Computed values

[LC-ωPBE-D3(BJ)/SMD//B3LYP-D4] the aqueous cleavage of the Ge-Ge bond of Ge(GeH3)2(OH)-GeH3 (a cluster model of germanium) by OH⁻, 3 further explicit waters, etchant at 1 mol/L, associative path (remark: this method missed its lab check): Gibbs energy of the reactant complex relative to the separated reactants (25 °C) = 14.4 kJ/mol, Gibbs energy of the first transition state relative to the separated reactants (Ge-O forms and H transfer, 25 °C) = 37.0 kJ/mol, Gibbs energy of the first intermediate relative to the separated reactants (adduct, 25 °C) = 36.1 kJ/mol, Gibbs energy of the second transition state relative to the separated reactants (Ge-Ge breaks, 25 °C) = 80.4 kJ/mol, Gibbs energy of the second intermediate relative to the separated reactants (with the bond broken and a new group on the center, 25 °C) = 71.1 kJ/mol, Gibbs energy of the third transition state relative to the separated reactants (H transfer, 25 °C) = 94.0 kJ/mol
[LC-ωPBE-D3(BJ)/SMD//B3LYP-D4] hydrolytic breaking of the Si-Si bond by aqueous acid (H3O⁺) in silicon modeled as the cluster SiH(SiH3)(OH)-SiH3, 3 added explicit waters, c(etchant) = 1 mol/L, along the associative path (remark: this method missed its lab check; probably too high, as the hydronium must stay beside the bond): Gibbs energy of the reactant complex relative to the separated reactants (25 °C) = 27.9 kJ/mol, Gibbs energy of the first transition state relative to the separated reactants (Si-O forms and H transfer, 25 °C) = 59.0 kJ/mol, Gibbs energy of the second transition state relative to the separated reactants (Si-Si breaks and 2 H transfers, 25 °C) = 167.8 kJ/mol, Gibbs energy of the product complex relative to the separated reactants (25 °C) = -47.3 kJ/mol
[ωB97M-V/SMD//B3LYP-D4] aqueous oxidation of the Si-H bond of SiH(SiH3)2-H (a cluster model of silicon) by H2O2 with H3O⁺, extra explicit H2O: 3, etchant: 1 M and preassociated, oxidation: single-step (remark: this method missed its lab check): Gibbs energy of the reactant complex relative to the separated reactants (25 °C) = 21.3 kJ/mol, Gibbs energy of the product complex relative to the separated reactants (25 °C) = -390.3 kJ/mol
[ωB97M-V/C-PCM//B3LYP-D4] aq. HO2⁻ oxidation of Si(SiH3)2(OH)-SiH3 (Si-Si bond, Si cluster model), microsolvated by 6 additional H2O, c(etchant) = 1 mol/L, oxidation in multiple steps (remark: this method missed its lab check): Gibbs energy of the reactant complex relative to the separated reactants (25 °C) = -17.3 kJ/mol, Gibbs energy of the first transition state relative to the separated reactants (Si-O forms, 25 °C) = 16.3 kJ/mol, Gibbs energy of the intermediate relative to the separated reactants (adduct, 25 °C) = -2.3 kJ/mol, Gibbs energy of the second transition state relative to the separated reactants (Si-O forms, Si-Si breaks, O-O breaks and H transfer, 25 °C) = 8.3 kJ/mol, Gibbs energy of the product complex relative to the separated reactants (25 °C) = -529.3 kJ/mol
[LC-ωPBE-D3(BJ)/SMD//B3LYP-D4] aqueous Si–N bond cleavage in Si(OH)3-N(SiH3)2 (Si3N4 cluster model) by H2O with the assistance of HF, 3 added explicit waters, c(etchant) = 1 mol/L, along the associative path (remark: this method missed its lab check): Gibbs energy of the reactant complex relative to the separated reactants (25 °C) = 22.9 kJ/mol, Gibbs energy of the first transition state relative to the separated reactants (Si-O forms, 25 °C) = 84.6 kJ/mol, Gibbs energy of the intermediate relative to the separated reactants (adduct, 25 °C) = 59.0 kJ/mol, Gibbs energy of the product complex relative to the separated reactants (25 °C) = 4.4 kJ/mol
[ωB97M-V/SMD//B3LYP-D4] reaction of the SiGe model cluster Si(GeH3)(OH)2-GeH3 with HF2⁻ and NH4⁺ in water that breaks the Si–Ge bond, associative route in 1 M pre-associated etchant with 3 extra explicit solvent waters (remark: this method missed its lab check): Gibbs energy of the reactant complex relative to the separated reactants (25 °C) = 16.3 kJ/mol, Gibbs energy of the first transition state relative to the separated reactants (Si-F forms, 25 °C) = 42.3 kJ/mol, Gibbs energy of the first intermediate relative to the separated reactants (adduct, 25 °C) = 35.7 kJ/mol, Gibbs energy of the second transition state relative to the separated reactants (Si-Ge breaks, 25 °C) = 41.8 kJ/mol, Gibbs energy of the second intermediate relative to the separated reactants (with the bond broken and a new group on the center, 25 °C) = 26.0 kJ/mol, Gibbs energy of the third transition state relative to the separated reactants (3 H transfers, 25 °C) = 31.8 kJ/mol
[ωB97M-V/C-PCM//B3LYP-D4] aqueous cleavage of the Si-C bond of Si(OH)3-CH2NH2 (a cluster model of a low-k film, as made or after a plasma) by water, 3 additional explicit water molecules, pure water, associative mechanism (remark: this method missed its lab check): Gibbs energy of the reactant complex relative to the separated reactants (25 °C) = 6.6 kJ/mol, Gibbs energy of the first transition state relative to the separated reactants (Si-O forms, 25 °C) = 53.3 kJ/mol, Gibbs energy of the intermediate relative to the separated reactants (adduct, 25 °C) = 24.9 kJ/mol, Gibbs energy of the second transition state relative to the separated reactants (Si-C breaks and H transfer, 25 °C) = 98.0 kJ/mol, Gibbs energy of the product complex relative to the separated reactants (25 °C) = -102.1 kJ/mol
[PBE0-D3(BJ)/SMD//B3LYP-D4] Si(OH)3-SiH3 + CH3CO3H reaction (aqueous Si-Si oxidation, cluster model of Si), microsolvated by 3 additional H2O, c(etchant) = 1 mol/L, oxidation in multiple steps (remark: this method missed its lab check): Gibbs energy of the reactant complex relative to the separated reactants (25 °C) = 11.4 kJ/mol, Gibbs energy of the first transition state relative to the separated reactants (Si-O forms, 25 °C) = 82.4 kJ/mol, Gibbs energy of the intermediate relative to the separated reactants (adduct, 25 °C) = 56.9 kJ/mol, Gibbs energy of the second transition state relative to the separated reactants (Si-O forms, Si-Si breaks and O-O breaks, 25 °C) = 63.0 kJ/mol, Gibbs energy of the product complex relative to the separated reactants (25 °C) = -519.8 kJ/mol